formula	symmetry	functional	me* (DOS) [m₀]	effective density of states at the conduction band edge at 300 K [cm⁻³]	ΔE to next CB [eV]	hole effective mass mh* [m₀]	density of states effective mass of holes [m₀]	300 K effective density of valence-band states NV [cm⁻³]
CuLi2KI4	I-42m, No. 121	r²SCAN+rVV10	0.32	4.5e+18	0.82	21	15	1.5e+21